GaMe3 adsorbed on Ge(100)-(2×1), with one SH and one H on each dimer, and every SH on the same side of the row, coverage 0.78 per nm², intact / r2SCAN+rVV10 (remark: at best metastable, as a reacted form is lower in r2SCAN+rVV10) / shortest bond from adsorbate Ga to surface S 2.63 Å / largest change in Ga-C bond length on adsorption 0.026 Å
GaMe3 adsorbed on GaAs(100)-(2×2), ending in As-S pairs, coverage 0.78 per nm², intact / r2SCAN+rVV10 (remark: at best metastable, as a reacted form is lower in r2SCAN+rVV10) / shortest bond from adsorbate Ga to surface S 2.69 Å / largest change in Ga-C bond length on adsorption 0.023 Å